{"formula": "GeO₈Si₃", "sg": "P2/m", "xc": "r2SCAN meta-GGA", "remark": "doubtful: it includes the strain energy of another functional's geometry", "formation energy from the elements [eV/atom]": -2.62}
{"formula": "CoNiSi₄", "sg": "R3̄m", "xc": "DFT (PBEsol)", "V/N [Å³ per atom]": 12.7}
{"formula": "GeO₈Sn₃", "sg": "P2", "case": "uniaxial [010] strain of -1%", "xc": "DFT (PBE)", "remark": "doubtful", "harmonic mean of the directional hole effective masses [mₑ]": 1.183}
{"formula": "CrHf", "sg": "P6̄m2", "xc": "MACE-MPA-0 (machine-learned potential)", "V/N [Å³ per atom]": 17.6}